Simulation summary

HISS + one-dimensional multiphonon theory with HSE06 coupling gives a substitutional niobium impurity at the silicon site in beta-Si3N4 (space group P63/m, No. 176) (spin magnetic moments of 2 and 1 μB in charge states -1 and -2, respectively) (remark: such values missed their lab check badly, and real capture can be far faster) a direct multiphonon capture cross-section at 300 K (electron capture at charge -1) of 3.4e-17 cm².
r2SCAN on r2SCAN+rVV10 geometries gives the reaction Si-CH3 + HCl → Si-Cl + CH4 of one molecule with one Si-CH3 bond in Si30C10O55H30 supercell representing OSG (SiCOH) with 1 terminal methyl per 3 Si (one bond chosen for a low TS, 1.84 Å long, coordination 3 O + 1 C at the attacked Si and 3 H + 1 Si at the leaving C, angles to the bond at that C 111°, 111°, 111°) (remark: barely checked against measurements; the glass is a bond-switching model; probably about 0.2 eV too low, to judge by coupled cluster on molecules) a transition-state energy (relative to the free gas and the empty glass) of 1.70 eV and an activation barrier (from the molecule's lowest state beside the bond) of 1.94 eV.
transition-state theory on optB88-vdW//r2SCAN+rVV10 gives the reaction O-H* + Hf(NMe2)4 → O-Hf(NMe2)3* + HNMe2 (Hf(NMe2)4 = tetrakis(dimethylamido)hafnium) at a full inhibitor layer of methanethiol (bound by MeSH + OH* → CH3S* + H2O; 3.3 per nm²), less one molecule per cell, on amorphous HfO2 surface bearing 6.7 OH groups per nm² (1.19 nm² supercell, gas pressure 10 Pa) (remark: not checked against measurements; one patch of a glass that a learned potential made; with estimated vibrations) a log10 of the net rate per site in s⁻¹, ignoring competing reactions (150 °C) of 4.1, a log10 of the net rate per site in s⁻¹, ignoring competing reactions (250 °C) of 4.1 and a log10 of the net rate per site in s⁻¹, ignoring competing reactions (350 °C) of 4.0.
RPBE on r2SCAN+rVV10 geometries predicts that one W atom on free-standing graphene with a six-atom hole (one ring) whose 6 rim atoms each carry one F (remark: the same calculation in r2SCAN+rVV10 missed its lab check; the highest hop lies on one face, not in the crossing) has an energy relative to the free atom (at the transition state for passing through) of 0.34 eV and an energy relative to an adatom on the pristine sheet (at the transition state for passing through) of 0.39 eV.